Simulation summary

With DFT-HSE06, we obtain for SnCa$_3$Se$_4$ (Cmmm) a volume of 26.7 Å³/atom.